Computed values

With DFT-HSE06, we obtain for orthorhombic Co2 Ga1 Y2 (100) (space group Cmmm) (thickness t = 5.6 Å) (remark: doubtful: it includes the strain energy of another functional's geometry) a specific surface energy of 1.26 J/m2.
With DFT-PBEsol, we obtain for trigonal ordered InP0.75As0.25 (space group P3m1) a single-crystal elastic constant C33 of 124.5 GPa, a single-crystal elastic constant C44 of 24.83 GPa, an isotropic Poisson ratio (VRH) of 0.295, an estimated Vickers hardness (empirical correlation) of 4.559 GPa, an isotropic aggregate VP of 4.561 km/s and a polycrystalline transverse sound velocity of 2.458 km/s.
With vdW-DF, we obtain for Co(Rh) in orthorhombic Ca1 Ge4 Rh4 Y1 (space group Cmmm) (1-in-12 replacement) (remark: doubtful: it includes the strain energy of another functional's geometry) a ΔE_sub of 0.84 eV.
With DFT-HSE06, we obtain for a (100)-cut slab of As1 O5 Ta1 (film thickness ~10 Å, plane indexed on the ordered lattice) an ionization potential of 8.88 eV.
Calculations on Re(Mo) in monoclinic Ag1 Mo1 Zr6 (space group C2/m) (1-in-4 replacement) with DFT-r2SCAN yield a unit cell dimension a of 6.661 Å, a length of lattice vector b of 6.663 Å, a c lattice constant of 8.309 Å, a doped-site bond distance d_avg, averaged over the 8 nearest neighbours of 2.886 Å and a volume change per atom of -0.235 %.
With optPBE-vdW, we obtain for tetragonal Au1 In8 Y2 (space group P4/mmm) a mean density of states in a window of roughly ±0.4 eV centred on EF of 0.430 states/eV per atom.
With DFT-r2SCAN, we obtain for vanadium at the indium position in cubic In1 Pd1 (space group Pm-3m) (1-in-16 replacement) a mean density of states in a window of roughly ±0.4 eV centred on EF of 0.400 states/eV per atom, a spin polarisation near the Fermi level of 13.79 % and a largest on-site spin moment of 2.664 μB.
Calculations on P(Se) (next to 4 Cd) in trigonal Cd3 Hg3 S4 Se2 (space group P3m1) (1-in-6 replacement) with DFT-r2SCAN (remark: doubtful: the moment doesn't fit the electron count, so bands are partly filled on this k-mesh) yield a M_tot per cell of 0.503 μB and a largest on-site spin moment of 0.067 μB.
With DFT-PBEsol, we obtain for orthorhombic Au4 Ba2 Ge3 Mg1 (space group C222) a mean density of states in a window of roughly ±0.4 eV centred on EF of 0.442 states/eV per atom.
With DFT-PBEsol, we obtain for neutral Se(i) in hexagonal Sb3 Se1 Zr5 (space group P63/mcm) (36-atom supercell, referenced to the pure elements) an E_form of 3.06 eV.
With revM06, we obtain for RbLiH2Br2Cl2 (space group C2) a calculated band gap of 6.75 eV.
Calculations on HfZr3S6Se2 (space group Cm) with HSE06+D3(BJ) yield an E_f of -1.78 eV/atom.
With SOGGA, we obtain for hexagonal Al1 Mg1 Y1 (10-10) (space group P63/mmc) (thickness t = 17.4 Å) a mean density of states in a window of roughly ±0.2 eV centred on EF of 0.658 states/eV per atom.
Calculations on Cd(V) in cubic Mg2 O4 V1 (space group Fd-3m) (1-in-4 replacement) with DFT-r2SCAN yield a ΔE_sub of 4.05 eV.
With DFT-PBEsol, we obtain for Pb(Al) (site 2 of 2) in rhombohedral ordered Ga0.75Al0.25As (space group R3m) (1-in-6 replacement) (remark: doubtful: it relaxed to a cell whose proportions differ from the given one's by over 8%) a ΔE_sub of 2.00 eV.
With DFT-PBEsol, we obtain for orthorhombic Ge1 Nb5 (010) (space group Cmmm) (thickness t = 20.3 Å) a calculated band gap of 0.00 eV.